| Compound | Symmetry | System | Theory | Lattice thermal conductivity along the c axis at 600 K (BTE, r2SCAN+U) [W/(m·K)] |
|---|---|---|---|---|
| O₄SmV | P2₁/c, No. 14 | temperature: 600 | r2SCAN+U | 1.65 |